Simulation summary

Li4ZnGa2 (space group R-3m) by DFT (r2SCAN) → volume 15 Å³ per atom
CdPb3S4 (space group Pm-3m) by r2SCAN+rVV10 → volume 25 Å³ per atom